{"compound": "low-density amorphous InGaZnO4 (5.24 g/cm³)", "system": "Zn atom (bonded to 4 O; 2.98 Å from the defect) at an O vacancy (charge 0; the missing O was bonded to 1 In, 1 Ga and 1 Zn; nearest metals Ga at 1.4 Å, Zn at 1.8 Å, In at 2.2 Å, Zn at 3.0 Å and In at 3.5 Å)", "method": "HSE06 on r2SCAN geometries", "remark": "such values missed their lab check; a learned potential made the glass", "quadrupole coupling C_Q of ⁶⁷Zn [MHz]": 25.8}
{"compound": "NH3 on InP(100)-(2×2) whose top layer is P dimers, each capped by one H", "system": "0.72 intact molecules per nm²", "method": "r2SCAN+rVV10", "shortest bond from adsorbate N to surface In [Å]": 2.60, "largest change in N-H bond length on adsorption [Å]": 0.004}
{"compound": "cesium oxide Cs7O", "space_group": "P-6m2", "system": "structure optimized with r2SCAN", "method": "DFT-HSE06", "product ρλ of resistivity and mean free path (constant mean free path, along a) [×10⁻¹⁶ Ω m²]": 65.0, "product ρλ of resistivity and mean free path (constant mean free path, along c) [×10⁻¹⁶ Ω m²]": 65.6, "product ρλ of resistivity and mean free path (constant mean free path, from the conductivity's mean over directions) [×10⁻¹⁶ Ω m²]": 65.2}
{"compound": "gaseous (di-sec-butylamino)silane (SiH3(NsBu2))", "system": "C atom (bonded to 3 H and C; C-C 1.53 Å; one of 2 alike), isolated-molecule calculation", "method": "r2SCAN ΔSCF on r2SCAN+rVV10 geometries", "core-level C 1s binding energy (from the vacuum level, calibrated to one measured line) [eV]": 290.11, "core-level C 1s binding-energy shift (relative to C bonded to 4 H in gaseous CH4) [eV]": -0.73, "initial-state part of the C 1s shift (relative to C bonded to 4 H in gaseous CH4) [eV]": 0.14, "final-state (screening) part of the C 1s shift (relative to C bonded to 4 H in gaseous CH4) [eV]": -0.87}
{"compound": "Ti substituting for Si at the coincidence interface of C54 TiSi2(001) with Si-terminated 3C-SiC(111)", "system": "substituting for Si 3.2 Å from the interface plane, one antisite atom per 0.59 nm², matched at 3:7 surface cells, rotated by 10.7°, SiC strained by 1.6% and 1%, with a the shortest axis and c the longest", "method": "DFT-r2SCAN", "remark": "not checked against measurements; an idealized interface, with no sites tried inside the SiC", "segregation energy from a substitutional site in bulk TiSi2 (negative if bound) [eV]": -1.26}
{"compound": "bare Mo(110)", "system": "reaction Mo(cht)(CO)3 → Mo(cht)(CO)3* (between the inhibitors; Mo(cht)(CO)3 = tricarbonyl(cycloheptatriene)molybdenum) at a full inhibitor layer of (dimethylamino)trimethylsilane (bound by SiMe3(NMe2) → SiC5H14N* + ½ H2; 2.0 per nm²), 1.54 nm² cell, gas at 10 Pa", "method": "transition-state theory on optB88-vdW//r2SCAN+rVV10", "remark": "not checked against measurements; from a constrained structure, not a true saddle; the inhibitors move aside, over an unknown barrier; the top may be a constrained point on the way into the layer; with estimated vibrations", "log10 of the net rate per site in s⁻¹, ignoring competing reactions (150 °C)": -0.9, "log10 of the net rate per site in s⁻¹, ignoring competing reactions (250 °C)": -1.5, "log10 of the net rate per site in s⁻¹, ignoring competing reactions (350 °C)": -1.9}
{"compound": "niobium nitride Nb4N3", "space_group": "I4/mmm", "system": "substitutional cobalt impurity at the nitrogen site, energetically preferred site among the inequivalent ones", "method": "optB86b-vdW on r2SCAN geometries", "remark": "not checked against measurements", "solution energy (against bulk Co and N2) [eV]": 5.12}
{"compound": "gas-phase dissociative electron attachment e⁻ + AlCl2(OPh) → AlCl(OPh)⁻ + Cl", "method": "ωB97M-V//ωB97X-D3(BJ)", "remark": "not checked against measurements", "thermochemical threshold energy at 0 K [eV]": 2.71}
{"compound": "free-standing (111) slab of nonpolar orthorhombic (Pbcn) HfO2 with 5 cation layers", "system": "indices for (a, b, c) = (4.9, 5.7, 5.2) Å, 4 H2O(ads) per 48 Å² on each side", "method": "r2SCAN on r2SCAN+rVV10 geometries", "remark": "not checked against measurements", "energy relative to the bulk monoclinic (P21/c) phase and free H2O at 0 K [meV per cation]": -8.2, "energy of the crystal that it was cut from relative to the bulk monoclinic (P21/c) phase [meV per cation]": 92.7}
{"compound": "Ti in place of Al at the Σ = 9 (221) symmetric tilt grain boundary (tilt axis [1-10]) in CsCl-type NiAl", "system": "solute coverage of one atom per 0.74 nm²", "method": "RPBE", "remark": "not checked against measurements", "segregation energy from a substitutional site in bulk NiAl (negative if bound) (most stable site) [eV]": -0.45}
{"compound": "layered hexagonal (held flat) GaN with La on 8.33% of the cation sites", "system": "clamped to the wurtzite phase's (0001) plane at -3% biaxial strain, one quasi-random Ga44La4N48 cell", "method": "r2SCAN+rVV10", "effective coordination number of Ga": 3.2, "mean bond length of Ga [Å]": 1.861, "effective coordination number of La": 3.5, "mean bond length of La [Å]": 2.321, "effective coordination number of N": 3.0, "mean bond length of N [Å]": 1.861}
{"compound": "TiSi", "space_group": "Pnma", "system": "Ti-Si divacancy", "method": "DFT-r2SCAN", "remark": "not checked against measurements; uses lower magnetic states in which it wasn't relaxed", "binding energy (positive if they attract) (Si vacancy and Ti vacancy) [eV]": 0.89}
{"compound": "near-interface Ga dangling bond with three N back-bonds at Al2O3/Al0.25Ga0.75N(0001)", "system": "in the Al0.25Ga0.75N, 0.8 Å away from interface 1 with Al2O3, gallium face (0001)", "method": "HISS", "remark": "one site in one model; shallow levels aren't counted", "stable charge with the Fermi level at the VBM of Al0.25Ga0.75N [e]": 1, "stable charge with the Fermi level at the CBM of Al0.25Ga0.75N [e]": -1}
{"compound": "slab model of the monoclinic Hf0.5Zr0.5O2 (111) surface (P21/c, free-standing, 5 cation layers)", "system": "cations ordered in alternating Hf and Zr planes, 1 HCl per surface, in-plane cell area 49 Å²", "method": "r2SCAN+rVV10", "remark": "not checked against measurements; sensitive to the arrangement of H", "mean bond length of O bound to 4 cations (at the face with the higher vacuum level) [Å]": 2.20, "mean Bader charge of O bound to 4 cations (at the face with the higher vacuum level) [e]": -1.34, "mean bond length of OH bound to 2 cations (at the face with the higher vacuum level) [Å]": 2.13, "mean Bader charge of OH bound to 2 cations (at the face with the higher vacuum level) [e]": -0.69}
{"compound": "AlN(0001) surface terminated by NH2 on three quarters of the top Al and by NH3 on the remaining quarter", "system": "dicarbonyl(cyclopentadienyl)(ethyl)ruthenium adsorbed, lateral cell area: 1.00 nm²", "method": "transition-state theory on rev-vdW-DF2//r2SCAN+rVV10", "remark": "not checked against measurements; the polar slab has an unscreened field", "log10 of the rate constant of molecular desorption in s⁻¹ (150 °C)": 12.7}
{"compound": "wurtzite AlN doped with B (16.7% of all cation sites), with the dopants filling adjacent c-planes in sequence", "system": "no applied stress or strain, modeled with an Al40B8N48 cell", "method": "r2SCAN+rVV10", "static permittivity perpendicular to c (at fixed strain)": 8.51, "static permittivity along c (at fixed strain)": 9.44}
{"compound": "gaseous Al(tBu)2", "system": "name: bis(tert-butyl)aluminium", "method": "binary-encounter-Bethe (BEB) theory on Hartree-Fock orbitals with an ωB97M-V threshold", "remark": "not checked against measurements", "electron-impact ionization rate coefficient (Maxwellian electrons, kT = 2 eV) [m³/s]": 1.4e-15, "electron-impact ionization rate coefficient (Maxwellian electrons, kT = 3 eV) [m³/s]": 7.5e-15, "electron-impact ionization rate coefficient (Maxwellian electrons, kT = 5 eV) [m³/s]": 3.9e-14, "electron-impact ionization rate coefficient (Maxwellian electrons, kT = 10 eV) [m³/s]": 1.8e-13}
{"compound": "oxygen vacancy in amorphous In–Ga–Zn–O (In:Ga:Zn = 5:1:6)", "system": "sample #6, 162 atoms", "method": "DFT-r2SCAN", "remark": "a learned potential made the glass; not checked against measurements", "mean energy over all O sites, relative to the most stable form found (charge +2, each only locally relaxed) [eV]": 1.31, "standard deviation of the energy over all O sites (charge +2, each only locally relaxed) [eV]": 0.57}
{"compound": "reaction Ti(CH3CH(CH3)O)2* → Ti(CH3CH(CH3)O)(CH3C(CH3)O)* + H* on Si-terminated C54-TiSi2(111)", "method": "RPBE//rev-vdW-DF2", "remark": "this method puts whole depositions too far uphill", "reaction energy (each species adsorbed separately) [eV]": 0.46}
{"compound": "Fe2P-type GePt2", "system": "structure optimized with r2SCAN", "method": "LAK + Boltzmann transport with a constant relaxation time", "remark": "the same calculation in r2SCAN missed its lab check on Hall coefficients for a constant mean free path; the mean Hall coefficient's sign depends on the scattering that is assumed", "ordinary weak-field Hall coefficient at 295 K (negative if electron-like) (field along a) [×10⁻¹⁰ m³/C]": 2.92, "ordinary weak-field Hall coefficient at 295 K (negative if electron-like) (field along c) [×10⁻¹⁰ m³/C]": -5.91, "ordinary weak-field Hall coefficient at 295 K (negative if electron-like) (averaged over directions) [×10⁻¹⁰ m³/C]": -0.025}
{"compound": "aqueous cleavage of the Si-H bond of Si(OSiH3)(SiH3)(OH)-H (a cluster model of silicon with oxygen) by OH⁻", "system": "associative attack at 1 molar etchant, with 3 more water molecules included explicitly", "method": "PBE0-D3(BJ)/SMD//B3LYP-D4", "remark": "this method missed its lab check", "Gibbs energy of the reactant complex relative to the separated reactants (25 °C) [kJ/mol]": -16.0, "Gibbs energy of the first transition state relative to the separated reactants (Si-O forms and 2 H transfers, 25 °C) [kJ/mol]": 28.9, "Gibbs energy of the first intermediate relative to the separated reactants (adduct, 25 °C) [kJ/mol]": 4.3, "Gibbs energy of the second transition state relative to the separated reactants (Si-H breaks, 25 °C) [kJ/mol]": 25.0, "Gibbs energy of the second intermediate relative to the separated reactants (with the bond broken and a new group on the center, 25 °C) [kJ/mol]": 6.3, "Gibbs energy of the product complex relative to the separated reactants (25 °C) [kJ/mol]": -95.8}
{"compound": "cubic boron arsenide", "system": "substitutional ruthenium impurity at the boron site, defect charge of +1", "method": "DFT-PBEsol", "remark": "from a small supercell, whose images affect the defect strongly", "distance from Ru to As (the 4 nearest As) [Å]": 2.28, "stretching force constant between Ru and As (the 4 nearest As) [eV/Å²]": 15.4}
{"compound": "gaseous Fe(NO)⁺", "system": "cation of: nitrosyliron", "method": "ωB97M-V//ωB97X-D3(BJ)", "remark": "spin-contaminated", "ground-state spin multiplicity": 3}
{"compound": "an O vacancy near the interface of amorphous HfO2 on amorphous InGa3Zn2O8", "system": "1.0 Å into the amorphous HfO2 from interface 1, at a site bonded to 3 Hf", "method": "DFT-HSE06", "remark": "one site in one model; one charge is only metastable; this method missed its lab check", "transition level above valence band of amorphous InGa3Zn2O8 (+1/0) [eV]": 3.94, "transition level below conduction band of amorphous InGa3Zn2O8 (+1/0) [eV]": -1.08, "transition level above valence band of amorphous HfO2 (+1/0) [eV]": 3.39, "transition level below conduction band of amorphous HfO2 (+1/0) [eV]": 2.17}